DFT results

ZrTi₂Se₄Te₂ [No. 164] | HSE06+D3(BJ) | calculated energy gap 0.00 eV